a-InGaZnO (In:Ga:Zn = 1:3:2), O atom (bonded to 2 Ga and 2 Zn at 1.91 to 2.12 Å), defect-free quenched configuration #6 by r²SCAN (remark: such values missed their lab check; a learned potential made the glass; the sign means little, as η is near 1) => NQCC C_Q for ¹⁷O 3.01 MHz, asymmetry η$_{Q}$ of the quadrupole coupling tensor 0.98
amorphous Ga-Zn oxide (Ga:Zn = 5:1), O atom (bonded to 1 Ga and 2 Zn; 2.47 Å from the defect) at interstitial H (charge -1; as H on metal; nearest metals Ga at 1.6 Å, Zn at 2.0 Å, Ga at 3.1 Å, Zn at 3.1 Å and Zn at 3.2 Å) by LAK on r2SCAN geometries (remark: such values missed their lab check; a learned potential made the glass; usually not the lowest form at this charge; includes a lasting rearrangement of the glass) => NQCC C_Q for ¹⁷O 5.02 MHz
amorphous In-Ga oxide (In:Ga = 1:5), O atom (bonded to 2 In and 1 Ga; 2.55 Å from the defect) at an O vacancy holding one H (charge +1; as H on metal; the missing O was bonded to 1 In and 2 Ga; nearest metals Ga at 1.7 Å, In at 2.1 Å, Ga at 2.3 Å, Ga at 3.2 Å and Ga at 3.4 Å) by LAK on r2SCAN geometries (remark: such values missed their lab check; a learned potential made the glass) => NQCC C_Q for ¹⁷O 3.56 MHz
a-InGaZnO (In:Ga:Zn = 3:1:1), O atom (bonded to 1 In and 2 Zn; 2.60 Å from the defect) at an O vacancy holding one H (charge +1; as H on metal; the missing O was bonded to 3 In and 1 Zn; nearest metals In at 2.1 Å, In at 2.2 Å, Zn at 2.2 Å, In at 2.4 Å and Ga at 2.9 Å) by LAK on r2SCAN geometries (remark: such values missed their lab check; a learned potential made the glass) => NQCC C_Q for ¹⁷O 4.78 MHz
a-InGaZnO (In:Ga:Zn = 1:3:6), O atom (bonded to 1 In and 3 Zn; 3.41 Å from the defect) at interstitial H (charge +1; as a hydroxyl; nearest metals Zn at 2.4 Å, Zn at 2.4 Å, Zn at 2.5 Å, In at 2.8 Å and Ga at 2.8 Å) by LAK on r2SCAN geometries (remark: such values missed their lab check; a learned potential made the glass; includes a lasting rearrangement of the glass) => NQCC C_Q for ¹⁷O -3.31 MHz
glassy Ga$_{2}$O$_{3}$, O atom (bonded to 3 Ga; 3.03 Å from the defect) at interstitial H (charge -1; as a hydroxyl; nearest metals Ga at 2.4 Å, Ga at 2.4 Å, Ga at 2.9 Å, Ga at 3.3 Å and Ga at 3.4 Å) by LAK on r2SCAN geometries (remark: such values missed their lab check; a learned potential made the glass; metals trap two of the electrons; includes a lasting rearrangement of the glass) => NQCC C_Q for ¹⁷O 5.72 MHz
Ga-Zn-O in the amorphous phase (Ga:Zn at. ratio 1:5), O atom (of a hydroxyl; neighbours Zn at 2.01 Å (which has 4 O), Zn at 2.03 Å (4 O), Zn at 2.07 Å (4 O); H at 0.968 Å; 0.97 Å from the defect) at interstitial H (charge +1; as a hydroxyl; nearest metals Zn at 2.3 Å, Zn at 2.5 Å, Zn at 2.5 Å, Zn at 2.6 Å and Zn at 2.7 Å) by HSE06 on r2SCAN geometries (remark: such values missed their lab check; a learned potential made the glass) => NQCC C_Q for ¹⁷O -6.27 MHz, asymmetry η$_{Q}$ of the quadrupole coupling tensor 0.12
amorphous In-Ga-Zn oxide (In:Ga:Zn = 3:2:1), O atom (bonded to 1 In and 2 Ga; 2.93 Å from the defect) at interstitial H (charge +1; as a hydroxyl; nearest metals Ga at 2.5 Å, In at 2.6 Å, In at 2.8 Å, In at 3.1 Å and In at 3.3 Å) by HSE06 on r2SCAN geometries (remark: such values missed their lab check; a learned potential made the glass) => NQCC C_Q for ¹⁷O 3.85 MHz